First-principles data

a single molybdenum adatom supported on monolayer SnS2 in the 1T phase was studied in r2SCAN+rVV10, where its perpendicular height at the transition state for the most favourable hop, referenced to the clean surface's highest atom equals 0.01 Å and its abs(μ_spin) on the adatom (Hirshfeld, easiest-hop saddle) equals 1.77 μ_B.